Simulation summary

ordered ZnIn0.5Al1.5O4 in P1, No. 1, neutral Al monovacancy (site 1 of 3), 28-atom simulation cell, with respect to the elemental phases by DFT-r2SCAN (remark: doubtful: it includes the strain energy of another functional's geometry) => formation energy 12.01 eV